crystal & symmetry & case & functional & remark & result \\
\hline
Ba$_3$Ni$_4$Si$_{16}$ & I4/mmm, No. 139 & - & DFT (PBE) & - & ΔE$_f$ -0.3 eV per atom \\
EuSnO$_2$Cl$_2$ & P4mm, No. 99 & - & MACE-MPA-0 (machine-learned potential) & - & volume 18 Å3/atom \\
CsRbMn$_2$F$_8$ & P4/nmm, No. 129 & - & PBE+U & - & magnetization M 0.7 μB/atom \\
Au$_4$NF & P$\bar{4}$3m, No. 215 & at p = 2.5 GPa & DFT (PBEsol) & - & min. optical phonon freq. at Γ (imag. as negative) 13.85 cm^-1 \\
Ga$_2$AlBAs$_4$ & P3m1, No. 156 & -1.5% [1$\bar{1}$00] uniaxial strain & DFT (PBEsol) & - & volume 20 Å3/atom \\
MnCu$_3$ & Cmmm, No. 65 & +1.5% strain along the [010] axis, no transverse cell relaxation & DFT (PBEsol) & not the ground state & mean nearest-neighbor separation 2.575 Å; shortest Cu–neighbor distance in the first coordination shell 2.575 Å; longest Cu bond length in the first coordination shell 2.585 Å \\
Be$_3$InPSb$_2$ & P$\bar{6}$m2, No. 187 & - & rSCAN & - & DOS within ~0.2 eV of E$_F$ 0.230 states/eV per atom \\
WMoS$_2$Se$_2$ & P$\bar{6}$m2, No. 187 & - & PBE+D3(BJ) & doubtful & average high-frequency dielectric constant 13.06 \\